DFT results

HfSn2Se6 (C2/m) was studied in r2SCAN+D3(BJ), where its formation energy equals -0.78 eV per atom.

USi2 (Cmmm) was studied in TASK, where its density of states N(E) averaged over approximately E_F ± 0.2 eV equals 0.751 states/eV per atom.

Within PBEsol, Ba2NbMoO6 (Fm-3m) (at 5 GPa) (remark: not the ground state) is found to have a calculated E_g of 0.00 eV.

ordered BaZnSe1.5S0.5 (P1) was studied in PET-OMat-S+D3(BJ) (machine-learned potential), where its shear sound speed (polycrystalline) equals 1.768 km s⁻¹ and its Θ_D (elastic) equals 181.1 K.

Within TASK, LaIrPdSb2 (P4/nmm) (on the lattice of LaCoPdSb2) is found to have a density of states N(E) averaged over approximately E_F ± 0.2 eV of 0.337 states/eV per atom.

Sr2AuHg3 (Imm2) was studied in PBEsol, where its density of states N(E) averaged over approximately E_F ± 0.2 eV equals 0.627 states/eV per atom.

NiWP2 (P6_3/mmc) was studied in r2SCAN+rVV10, where its density of states N(E) averaged over approximately E_F ± 0.2 eV equals 0.234 states/eV per atom.

Within r2SCAN+SOC, MgZrF6 (P4/mmm) (P4/mmm chemical order, 33% hetero-pairs) (remark: doubtful: it includes the strain energy of another functional's geometry) is found to have a ΔE relative to the Fm-3m configuration of 289.2 meV/atom.

Within WC, Sc5GaN6 (P4/mmm) (remark: doubtful: the gap is so narrow that the bands may be crossed or inverted) is found to have a calculated E_g of 0.07 eV.

Within r2SCAN, VTaCoSi2 (I-4m2) is found to have a density of states N(E) averaged over approximately E_F ± 0.2 eV of 0.659 states/eV per atom, a DOS spin polarization near E_F of 10.13 % and a maximum spin magnetic moment on a single atom of 2.321 Bohr magnetons.

TaMo6Cr (Cmmm) was studied in HSE06, where its volume per atom equals 15.2 Å³/atom.

Within SevenNet-0 (machine-learned potential), UPdZn (P-62m) (remark: not the ground state) is found to have a volume per atom of 18.9 Å³/atom.

V4MoSi3C8 (P3m1) was studied in r2SCAN, where its formation energy equals 0.02 eV per atom.

RbZnCrF6 (P312) was studied in PBEsol+DMFT, where its largest lasting magnetic moment of any d shell in the paramagnetic regime equals 2.928 Bohr magnetons and its largest unscreened (instantaneous) d-shell local moment equals 3.011 Bohr magnetons.

Within LDA, C12H4F4Cl2O2 (P-1) is found to have a hole effective mass (harmonic mean over directions) of 2.553 mₑ.

Ga2Al4N3As3 (Cm) (uniaxial strain ∥ [010]: +1%) was studied in PET-OMat-S (machine-learned potential), where its volume per atom equals 16.5 Å³/atom.

NaLi2CrF6 (R-3) was studied in PBEsol, where its volume per atom equals 11.1 Å³/atom.

GdNiBi2 (P4/nmm) was studied in MGGAC, where its density of states N(E) averaged over approximately E_F ± 0.2 eV equals 0.586 states/eV per atom, its DOS spin polarization near E_F equals -9.96 % and its maximum spin magnetic moment on a single atom equals 6.870 Bohr magnetons.

Ca3Hf2S7 (I4/mmm) was studied in r2SCAN, where its conduction-band effective mass equals 0.27 mₑ.

Within PBEsol, Ti3TaNb2GeSi2 (Cm) is found to have a density of states N(E) averaged over approximately E_F ± 0.4 eV of 0.777 states/eV per atom and a ΔE relative to the Amm2 configuration of -0.120 meV/atom.

Within LDA, InAl2NSb2 (P3m1) (using the InAl2NAs2 cell parameters) is found to have a density of states N(E) averaged over approximately E_F ± 0.4 eV of 0.333 states/eV per atom.

ordered In0.8Al0.2N (Cm) (biaxially strained by -0.5% in the (001) plane) was studied in PET-OMat-S+D3(BJ) (machine-learned potential), where its E_strain equals 0.463 meV/atom and its direction-averaged in-plane stress σ_ip (positive for tension) equals -1.022 GPa.

TiSb4 (Ibam) was studied in HISS+SOC, where its calculated E_g equals 0.00 eV.

ordered In0.125Ga0.375Al0.5N (P3m1) (P = 12 GPa) was studied in HSE06, where its calculated E_g equals 2.76 eV.

Within HSE06, In3Al4P4As3 (R3m) (P = 1.5 GPa) is found to have a unit-cell parameter a of 4.023 Å, a cell length c of 69.48 Å, a mass density of 4.098 g/cm³, an average nearest-neighbour interatomic distance of 2.440 Å, a shortest P–neighbor distance in the first coordination shell of 2.361 Å and a longest P–neighbour distance in the first coordination sphere of 2.538 Å.

Within SOGGA, TaRuCoAl9 (R3) (remark: doubtful: it includes the strain energy of another functional's geometry) is found to have a formation energy of -0.23 eV per atom.

Within rev-vdW-DF2, ordered InTe0.5S0.5 (Ima2) is found to have a formation energy of -0.42 eV per atom.

Within rVV10, C4H6 (C2/m) (biaxially strained by -0.75% in the (001) plane) is found to have a volume per atom of 8.8 Å³/atom.

NaFeF6 (R-3) was studied in vdW-DF-cx, where its net spin moment equals 0.38 μB/atom.

MoRu4Co3 (Cmm2) (P = 4.5 GPa) was studied in OFR2, where its net spin moment equals 0.30 μB/atom.

Within r2SCAN-L, A15 Cr3Rh (biaxially strained by +1% in the (001) plane) is found to have a density of states N(E) averaged over approximately E_F ± 0.2 eV of 1.680 states/eV per atom, an E_strain of 3.423 meV/atom and a direction-averaged in-plane stress σ_ip (positive for tension) of 4.473 GPa.

SrHfO3 (P6_3/mmc) was studied in PBEsol, where its hole effective mass (harmonic mean over directions) equals 1.575 mₑ.